Calculated properties

La2FeCdO6 (R-3) by GGA-PBEsol -> DOS near E_F (about ±0.2 eV) 0.600 states/eV per atom, spin polarisation near the Fermi level -99.99 %, largest single-site spin moment (m_max) 1.721 μ_B
Pd2PtC2 (#5), -4.5% biaxial strain parallel to (010) by GGA-PBEsol -> DOS near E_F (about ±0.2 eV) 0.391 states/eV per atom, strain energy E_s 33.19 meV atom⁻¹, mean in-plane stress σ_∥ (positive = tensile) -10.43 GPa
V5Ir (#65), -1.5% biaxial strain parallel to (100) by TM -> DOS near E_F (about ±0.2 eV) 0.723 states/eV per atom
Nb3WO6 (#146) by mBEEF -> DOS near E_F (about ±0.2 eV) 0.668 states/eV per atom
MoCo7 (#187) by GGA-PBEsol -> DOS near E_F (about ±0.2 eV) 0.925 states/eV per atom, spin polarisation near the Fermi level -30.68 %, largest single-site spin moment (m_max) 1.543 μ_B, magnetocrystalline anisotropy energy (positive for an easy axis) -0.012 meV atom⁻¹, uniaxial magnetocrystalline anisotropy constant K_u (positive for easy axis) -0.173 MJ/m³, μ_orb of the most magnetic element 0.041 μ_B
VO (P-62m), on the lattice of TiO by r2SCAN+SOC (remark: doubtful: the run may have ended in a false, metastable or unconverged electronic or spin state) -> DOS near E_F (about ±0.2 eV) 0.926 states/eV per atom, largest single-site spin moment (m_max) 1.191 μ_B
PbGeSi (P-3m1), +2.4% biaxial strain in the (0001) plane by DFT-LDA -> DOS near E_F (about ±0.2 eV) 0.512 states/eV per atom
Hf4C3 (#166) by rVV10 -> DOS near E_F (about ±0.2 eV) 0.387 states/eV per atom